DFT results

Compound & Method & Calculated fundamental gap at the DD-RSH-CAM level [eV] \\
\hline
monoclinic WZnO$_{4}$ & DD-RSH-CAM & 5.58 \\